First-principles data

## NbTiO4 (space group Cmmm), (100) surface, 13.2 Å film
PBEsol results
surface energy: 0.74 J/m²

## Au1 Ga1 (space group Pnma)
optB88-vdW results
density of states within about 0.2 eV of the Fermi level: 0.286 states/eV per atom

## titanium aluminide (TiAl) (space group C2/m), (010) face, 10.2 Å slab
r2SCAN results
density of states within about 0.2 eV of the Fermi level: 0.653 states/eV per atom

## As1 Br1 Sn2 (space group Pmn2₁), 2D slab, 2 ML
LDA results
ionization potential: 5.38 eV